- orthorhombic CuInO4Si [#74], bismuth-on-silicon substitution (Bi_Si), 1-in-6 replacement: DFT (PBEsol) substitution energy E_sub 4.1 eV
- tetragonal CoGaGe(100) [#129], 5.9 Å slab: DFT (PBEsol) near-Fermi-level density of states (DOS, window half-width ≈ 0.2 eV) 0.827 states/eV per atom, largest local magnetic moment (spin contribution) 0.221 μ_B
- CaSn3GeO9 [C2]: HSE06 hybrid DFT CaGe4O9–CaSn4O9 mixing energy (C2 endmembers as reference) 63.22 meV per atom
- tetragonal InNScZr2 [#123]: r²SCAN+rVV10 near-Fermi-level density of states (DOS, window half-width ≈ 0.4 eV) 0.626 states/eV per atom
- Th2S2SeH2, Bi substituting for Se in a sheet, 1 in 4: optB86b-vdW (remark: doubtful: differences from other cells or methods may come from unequal k-meshes, smearings or other settings) calculated energy of the lowest unoccupied state relative to the highest occupied state 0.000 eV
- rhombohedral F2TlV [#166]: DFT (PBEsol) near-Fermi-level density of states (DOS, window half-width ≈ 0.2 eV) 0.247 states/eV per atom, spin polarisation of the electronic states near the Fermi level 17.56 %, single-crystal elastic constant C11 99.94 GPa, single-crystal elastic constant C12 39.56 GPa, single-crystal elastic constant C13 10.99 GPa, single-crystal elastic constant C33 13.40 GPa
- hexagonal Rh2YZn3 [#191], neutral yttrium vacancy (V_Y), pure-element reservoirs, 36-atom supercell: GAM (remark: doubtful: it includes the strain energy of another functional's geometry) defect formation energy 3.4 eV
- Sb5Sc4Ti, (001) slab, approx. thickness: 14 Å, orientation: {100} (parent cubic basis): DFT (PBEsol) cell length a 4.062 Å, mean distance to the closest neighbouring atom 2.828 Å, thickness between the outermost atoms 11.74 Å
- orthorhombic Au2MgSc3 [#26]: DFT-LDA near-Fermi-level density of states (DOS, window half-width ≈ 0.4 eV) 0.746 states/eV per atom
- monoclinic Ge4HfMo11 [#5], middle dopant–dopant configuration: r2SCAN meta-GGA near-Fermi-level density of states (DOS, window half-width ≈ 0.4 eV) 0.461 states/eV per atom
- tetragonal Ga4Rh(001) [#114], 9.7 Å slab: r2SCAN meta-GGA WF 4.5 eV
- tetragonal MgPPt5 [#123], chlorine-on-phosphorus substitution (Cl_P), 1-in-4 replacement: SevenNet-0 (machine-learned potential) substitution energy E_sub 4.9 eV
- trigonal La3N2S [#164]: r2SCAN meta-GGA volume per atom 21 Å³ per atom
- orthorhombic C3N [#65], neutral carbon antisite on the nitrogen site (C_N), 32 atoms/cell: r²SCAN+D4 (remark: doubtful: the moment doesn't fit the electron count, so bands are partly filled on this k-mesh) total magnetization of the cell 0.556 μ_B, largest local magnetic moment (spin contribution) 0.105 μ_B
- tetragonal BaFLaS2(100) [#129], 8.3 Å slab: r²SCAN+SOC γ_surf 0.7 J m⁻²
- tetragonal Ga6Sr [#125]: DFT (PBEsol) enthalpy of formation -0.3 eV/atom